Formula & Symmetry & Functional & Result \\
\hline
YRh2Al2 & P4/nmm & r²SCAN & formation energy -1.0 eV/atom \\
KOH·2H2O & P4mm & GGA-PBEsol & density 1.87 g/cm³ \\
Al(IO3)3 & P63 & r²SCAN & volume 14 Å³/atom \\
ScIr3B4 & P63/m & r²SCAN & net magnetic moment 0.0 μB/atom \\